{"formula": "tetragonal Mg-Ni-In compound MgNiIn", "sg": "I4mm", "xc": "SevenNet-l3i5 (machine-learned potential)", "ΔHf [eV atom⁻¹]": -0.2}
{"formula": "hexagonal BaGeSi", "sg": "P-6m2", "xc": "AM05", "electronic density of states near the Fermi level (within about 0.2 eV) [states/eV per atom]": 0.555}
{"formula": "rhombohedral ordered NaSn0.5Ge0.5Br3", "sg": "R3", "xc": "DFT-LDA", "remark": "doubtful", "electron effective mass m* [m0]": 0.55}
{"formula": "trigonal ordered CsLaS0.5Se1.5", "sg": "P3m1", "case": "(0001) in-plane biaxial strain of +0.75%", "xc": "HSE12", "theoretical band gap [eV]": 3.3}
{"formula": "Al2In2PAsSb2", "sg": "Fmm2", "xc": "HSE06 hybrid DFT", "remark": "without LO-TO splitting", "highest optical phonon frequency at Γ [cm-1]": 366}
{"formula": "t-HfO2", "case": "+5.4% [001]/[110] shear strain", "xc": "GGA-PBEsol", "min. optical phonon freq. at Γ (imag. as negative) [cm-1]": 104.3}
{"formula": "monoclinic ordered Cd0.75Hg0.25S0.25Se0.5Te0.25", "sg": "Cm", "xc": "r2SCAN meta-GGA", "ΔHf [eV atom⁻¹]": -0.6}
{"formula": "monoclinic Ga2Si2O7", "sg": "C2/m", "xc": "HSE06 hybrid DFT", "theoretical band gap [eV]": 5.7}
{"formula": "Rh5Pb", "sg": "R32", "xc": "MACE-MPA-0 (machine-learned potential)", "min. optical phonon freq. at Γ (imag. as negative) [cm-1]": 71.01}
{"formula": "monoclinic PoTe3Cl4", "sg": "Cm", "xc": "r2SCAN+D3(BJ)-ATM", "theoretical band gap [eV]": 0.9}
{"formula": "Co3Al2B2", "sg": "Cmmm", "xc": "DFT-LDA", "electronic density of states near the Fermi level (within about 0.2 eV) [states/eV per atom]": 0.654}
{"formula": "tetragonal Ru-Pt-Co-Ni compound RuPtCoNi5", "sg": "P4/mmm", "xc": "SevenNet-0 (machine-learned potential)", "elastic stiffness constant C44 [GPa]": 98.98, "Poisson's ratio νH in the Hill approximation": 0.368, "speed of sound (longitudinal, polycrystalline) [km/s]": 5.231, "vt (polycrystal) [km/s]": 2.388, "elastic Debye temperature θD [K]": 350.8}
{"formula": "monoclinic Ge5Si", "sg": "P21", "xc": "GGA-PBEsol", "K0 [GPa]": 63}
{"formula": "Si5C3", "sg": "R3m", "case": "-2% uniaxial strain along [0001]", "xc": "rMS-RPBEl", "electronic density of states near the Fermi level (within about 0.2 eV) [states/eV per atom]": 0.144}
{"formula": "Sc3AsS2Se4", "sg": "Cm", "xc": "MACE-MPA-0+D3(BJ) (machine-learned potential)", "remark": "without LO-TO splitting", "highest optical phonon frequency at Γ [cm-1]": 300}
{"formula": "FeGa2Te4", "sg": "P-42m", "case": "-1.2% uniaxial strain along [001]", "xc": "WC", "remark": "not the ground state", "magnetic moment per atom [μB per atom]": 0.6}